Formula  Functional  Interface energy [J/m2]
YGe on 6H-SiC(000-1)  r²SCAN  1.70
Pt contact on ZnO(0001)  r²SCAN  1.40
TaRu contact on GaN(0001)  r²SCAN  1.07
Mo2B on diamond(110)  r²SCAN  4.52
BaSi contact on Si(001), with Er segregation  r²SCAN  0.17
TaCr2 contact on GaSb(110)  r²SCAN  1.06
CaBi2 contact on Si(111)  r²SCAN  0.33
Mo contact on AlGaAs2(110)  r²SCAN  1.38
ScSi on AlSb(001)  r²SCAN  0.21
Nb3Pt contact on H-terminated diamond(001)  r²SCAN  2.50
CoGa contact on Ge(111)  r²SCAN  0.87
ZrNi2Si2 contact on CdSe(0001)  r²SCAN  0.59
Rh contact on Cd2SeTe(110)  r²SCAN  0.99
Ag contact on ZnSe(001)  r²SCAN  0.76
Mo3Ge contact on Ge(111)  r²SCAN  1.39
RuAl contact on α-Ga2O3(11-20)  r²SCAN  -2.16
Mo2B contact on Ga2AsSb(001)  r²SCAN  1.73
ZrIr2 contact on Ge(111)  r²SCAN  0.75
Tl contact on ZnS(001)  r²SCAN  0.26
Hf5Ge3 contact on Ga2AsSb(001)  r²SCAN  0.36
Ti5Si3 on Si(001), with segregated Pt  r²SCAN  0.42
NbC contact on N-terminated diamond(110)  r²SCAN  6.56
HfNi2Ga contact on AlN(0001)  r²SCAN  1.69
ZrW2 contact on CdSe(0001)  r²SCAN  0.25